DFT results

Q: What does WC give for La6Pt4CuAuIn6 in P-62m (remark: doubtful: it includes the strain energy of another functional's geometry)?
A: The formation energy is -0.84 eV atom⁻¹.

Q: What does HISS give for the neutral point defect Sc_Al in Sc3AlN4 in P2/m (32 atoms/cell)?
A: The theoretical largest eigenvalue gap in the neighborhood of the Fermi level is 1.761 eV and the theoretical E_LUMO − E_HOMO is 1.761 eV.

Q: What does r2SCAN+D3(BJ)-ATM give for the (11-20) face of YAgAl in P-6m2 (9.1 Å thick film) (remark: doubtful: the cells may differ in a second way, such as a distortion that only some of them made, so their differences needn't come from the stated change)?
A: The average DOS within approximately ±0.2 eV of the Fermi level is 0.786 states/eV per atom.

Task: estimate the DFT (PBEsol) result for CrPd3 in Pm-3m.
Answer: average DOS within approximately ±0.4 eV of the Fermi level 1.249 states/eV per atom, spin polarisation in the vicinity of the Fermi level 52.43 %, largest single-site spin moment (m_max) 2.708 μ_B, MAE per atom (> 0 for easy axis) 0.000 meV/atom, E_MCA/V (easy axis positive) 0.000 MJ/m³ and orbital moment m_orb of the most strongly magnetic element 0.023 μ_B

Task: estimate the DFT (r2SCAN) result for an atomically thin sheet of InSiTe3.
Answer: electron effective mass 0.35 mₑ

Q: What does TM give for the (010) face of Ga4AlAsSb4 in Cm (8.5 Å thick film)?
A: The IP is 4.73 eV.

Task: estimate the hybrid DFT (HSE06) result for the (11-20) face of Co6PdNi in P3m1 (3.8 Å thick film) (remark: doubtful: the run may have ended in a false, metastable or unconverged electronic or spin state).
Answer: average DOS within approximately ±0.2 eV of the Fermi level 0.162 states/eV per atom, spin polarisation in the vicinity of the Fermi level 39.23 % and largest single-site spin moment (m_max) 2.352 μ_B

Q: What does PET-OMAD-S (machine-learned potential) give for Ba2Pt3 in Cmce?
A: The formation energy is -0.73 eV atom⁻¹.

Task: estimate the DFT (PBEsol) result for the neutral point defect V_O in zircon-type LuCrO4 (36 atoms/cell).
Answer: average DOS within approximately ±0.4 eV of the Fermi level 0.410 states/eV per atom, spin polarisation in the vicinity of the Fermi level 95.46 %, total spin moment per cell 8 μ_B and largest single-site spin moment (m_max) 1.811 μ_B

Task: estimate the r2SCAN+D3(BJ) result for a neutral S vacancy (site 6 of 7) in Nb2Mo2S7Se in P3m1 (36-atom cell).
Answer: mean radial displacement of the defect's first coordination shell (positive outward) 0.029 Å and maximum host-atom displacement 0.129 Å

Task: estimate the hybrid DFT (HSE06) result for HfTi7Zn4N4 in Aem2 (well-separated dopants).
Answer: average DOS within approximately ±0.4 eV of the Fermi level 0.339 states/eV per atom

Q: What does PET-OMat-S (machine-learned potential) give for the point defect Au_Al in B2 ruthenium monoaluminide in Pm-3m (1 out of 16)?
A: The energy of substitution is 2.52 eV.